DFT results

We ran HSE06 hybrid DFT on oxygen vacancy with 2 incorporated hydrogen atoms near the interface of amorphous HfO2 on amorphous InGa3Zn2O8 (d_int = 0.1 Å (in a-HfO2, from interface #2)) (remark: one site in one model; a metastable level; the passivant doesn't stay bonded at the defect; includes a wider rearrangement of the stack; this method missed its lab check) and found that its transition level above valence band of amorphous InGa3Zn2O8 (+3/+2) is 1.64 eV.
When hydrogen interstitial close to the amorphous Al2O3/amorphous InGa3Zn2O8 interface (on the a-InGa3Zn2O8 side, 0.6 Å from interface 1, bonds: 1 O at charge +1, 1 Zn at charge -1) is calculated with r2SCAN meta-GGA (remark: one site in one model; one charge is only metastable; its depth differs with its charge; the same calculation in HSE06 missed its lab check), the transition level above valence band of amorphous InGa3Zn2O8 (+1/0) is 4.43 eV.